DFT results

Ca2LaCu4Ga2 in C2/m, neutral Ga vacancy, 27-atom cell by r2SCAN+rVV10 => density of states within about 0.4 eV of the Fermi energy 0.562 states/eV per atom
Ag2CuGa2 in I4mm by HSE => density of states within about 0.4 eV of the Fermi energy 0.272 states/eV per atom
Ni6In2C in P4/mmm, #123, neutral nitrogen interstitial defect (N_i), 36 atoms/cell by r²SCAN (remark: doubtful: the cell's symmetry or starting geometry may have kept it from a lower structure) => density of states within about 0.4 eV of the Fermi energy 0.600 states/eV per atom
Zr2NbSe6, substitutional tellurium on the selenium site (Te_Se) (next to 1 Nb and 2 Zr) in a sheet, 1/18 substitution by HSEsol => density of states within about 0.4 eV of the Fermi energy 0.337 states/eV per atom
Zr3Ti3Sn2Pb in P-62m, #189 by LAK => density of states within about 0.4 eV of the Fermi energy 0.633 states/eV per atom
ScHf3Al8 in P3m1, #156, neutral hafnium vacancy (V_Hf) (next to 12 Al, 1 Hf and 3 Sc), 36 atoms/cell by r2SCAN+SOC => density of states within about 0.4 eV of the Fermi energy 0.365 states/eV per atom
Sc6ZnSe5 in C2/m, #12, neutral selenium vacancy (V_Se) (site 1 of 3), 36 atoms/cell by r2SCAN+SOC => density of states within about 0.4 eV of the Fermi energy 0.422 states/eV per atom
SnGe3 in I-42d, #122, substitutional antimony on the tin site (Sb_Sn), 1/8 substitution by r²SCAN => density of states within about 0.4 eV of the Fermi energy 0.144 states/eV per atom
Mg4IrRhSn2 in P-6m2, #187, substitutional nickel on the rhodium site (Ni_Rh), 1/4 substitution by BLYP => density of states within about 0.4 eV of the Fermi energy 0.332 states/eV per atom
CrCo5As in P4/mmm, #123, neutral chromium vacancy (V_Cr), 28 atoms/cell by GGA-PBEsol (remark: doubtful) => density of states within about 0.4 eV of the Fermi energy 1.168 states/eV per atom, spin polarisation near the Fermi level -45.86 %, net spin magnetic moment per cell 11.88 μB, highest spin magnetic moment among all atomic sites 1.080 μB
Y6In5Ga in Cmmm, #65 by vdW-DF3-opt2 => density of states within about 0.4 eV of the Fermi energy 0.618 states/eV per atom
LaRhP in I41md, #109, substitutional yttrium on the lanthanum site (Y_La), 1/10 substitution by BEEF-vdW => density of states within about 0.4 eV of the Fermi energy 0.573 states/eV per atom
RuRh2NiAl4 in Amm2, #38, substitutional cobalt on the nickel site (Co_Ni), 1/4 substitution by GGA-PBEsol => density of states within about 0.4 eV of the Fermi energy 0.280 states/eV per atom
Cr3Co in Immm, #71 by r²SCAN => density of states within about 0.4 eV of the Fermi energy 0.897 states/eV per atom, spin polarisation near the Fermi level 15.26 %, highest spin magnetic moment among all atomic sites 1.557 μB
Sc5CSe4 in I4/m, #87, neutral scandium vacancy (V_Sc) (6-fold site), 30 atoms/cell by HSE12s => density of states within about 0.4 eV of the Fermi energy 0.348 states/eV per atom
MoNiAu2 in P4mm, #99, substitutional copper on the gold site (Cu_Au) (next to 8 Au and 4 Mo), 1/16 substitution by HSE12s (remark: doubtful: the cells may differ in a second way, such as a distortion that only some of them made, so their differences needn't come from the stated change) => density of states within about 0.4 eV of the Fermi energy 0.450 states/eV per atom